DFT results

With vdW-DF2, we obtain for a (100) slab of Fe8Pt (space group I4/mmm) (film 8.6 angstroms in thickness) a density of states within about 0.2 eV of the Fermi energy of 1.285 states/eV per atom, an electron spin polarization in an energy window around EF of -15.06 % and a highest spin magnetic moment among all atomic sites of 2.760 Bohr magnetons.
Calculations on 1T-TiSe2 (space group P-3m1) with HLE17 yield a density of states within about 0.4 eV of the Fermi energy of 0.370 states/eV per atom.